Computed values

With DFT-HSE06, we obtain for HfPbRb$_{2}$Se$_{4}$ (P2/m) a theoretical E$_{g}$ (direct) of 1.363 eV.